First-principles data

surface reaction CH3NH* → CH3* + NH* on η2 CuAl(001) (Al/Cu termination, b < c < a setting) by rev-vdW-DF2 -> C-N distance in the transition state (breaking bond) 2.26 Å, magnitude of the transition state's imaginary frequency (rigid slab) 476 cm-1, net Bader charge on the adsorbate in the transition state -1.37 e, zero-point correction to the forward barrier -0.17 eV
CHNH* dissociation into CH* and NH* on the Al/Ru-terminated RuAl(110) surface by rev-vdW-DF2 -> C-N distance in the transition state (breaking bond) 1.85 Å, magnitude of the transition state's imaginary frequency (rigid slab) 486 cm-1, net Bader charge on the adsorbate in the transition state -1.42 e, zero-point correction to the forward barrier -0.08 eV